PET-MAD-S 1.6+D3(BJ) (machine-learned potential) run on monoclinic Hf3ZrS6Se2 in Pm, (001) plane strained biaxially by +4.5% finished: strain energy = 41.11 meV/atom, average in-plane normal stress (+ tensile, − compressive) = 6.003 GPa
CHGNet 0.3.0 (machine-learned potential) run on GdFeO3-type BiNiO3, (001) plane strained biaxially by +3% finished: strain energy = 10.84 meV/atom, average in-plane normal stress (+ tensile, − compressive) = 4.381 GPa
MACE-MPA-0 (machine-learned potential) run on monoclinic Li4NbCu3O8 in C2/m, (001) plane strained biaxially by +4.5% finished: strain energy = 23.84 meV/atom, average in-plane normal stress (+ tensile, − compressive) = 7.982 GPa
MACE-MPA-0 (machine-learned potential) run on alpha-GaAsO4, +3% biaxial (11-20) strain at constant perpendicular cell length finished: strain energy = 6.433 meV/atom, average in-plane normal stress (+ tensile, − compressive) = 2.132 GPa
MACE-MPA-0 (machine-learned potential) run on zinc blende GaAs, (110) plane strained biaxially by +2% finished: strain energy = 7.277 meV/atom, average in-plane normal stress (+ tensile, − compressive) = 2.385 GPa
DFT (PBEsol) run on rhombohedral ordered CoGe0.25Si0.75 in R3, (0001) plane strained biaxially by +2% finished: strain energy = 10.60 meV/atom, average in-plane normal stress (+ tensile, − compressive) = 7.738 GPa
PET-OMAD-S (machine-learned potential) run on rhombohedral ZrNb3C4 in R-3m, (0001) plane strained biaxially by +1.5% finished: strain energy = 6.773 meV/atom, average in-plane normal stress (+ tensile, − compressive) = 6.323 GPa
optB88-vdW run on monoclinic ordered Hf0.5Ti0.5O2 in C2, +2% biaxial (001) strain at constant perpendicular cell length finished: strain energy = 11.11 meV/atom, average in-plane normal stress (+ tensile, − compressive) = 6.466 GPa